Calculated properties

crystal  space group  case  theory  remark  result
zirconium dioxide (ZrO2)  -  film, in (010) orientation,, approximately 8 Å thick  revPBE  -  electron affinity χ 1.54 eV
ordered Sb2Se0.5S2.5  -  ultrathin sheet  PBE+D3  doubtful: the cell and its end members may not have kept one structure  ΔE_mix vs. isostructural 2D Sb2S3 and 2D Sb2Se3 -0.877 meV per atom
MgZn4O5  R3m  Mn substituting for Zn (site 4 of 4), 1 in 12  PBE  -  calculated gap between the highest occupied and lowest unoccupied levels 0.000 eV
WMoN2  P3m1  -  PBE  -  density of states N(E) averaged over approximately EF ± 0.2 eV 0.677 states/eV per atom; Fermi-surface average of vF 3.524 10⁵ m/s; G_Hill 74.31 GPa; Young's modulus E in the Hill approximation 204.7 GPa; elastic constant C11 346.3 GPa; elastic constant C12 191.5 GPa